{"compound": "regular Si-Si bond with added 2 H near the interface of SiO2 on Si(001)", "system": "0.2 Å from interface 2 on the amorphous SiO2 side", "method": "HISS", "remark": "one site in one model; a metastable level in HSE06; the passivant doesn't stay bonded at the defect; the defect moves or rebonds away from this site; the same calculation in HSE06 missed its lab check", "transition level above valence band of Si (+2/+1) [eV]": 0.15}